Simulation summary

Bi_6 on H-terminated Si(100)-(2×1), one H per dimer atom, lowest-energy structure found, unreacted with the surface by HSE06+D3(BJ)//r2SCAN+rVV10 (remark: the same calculation in r2SCAN+rVV10 missed its lab check) -> E_bind per atom, free-atom reference (positive = stable) 2.32 eV, reaction energy for dissociation into adsorbed fragments of 4 and 2 atoms 1.88 eV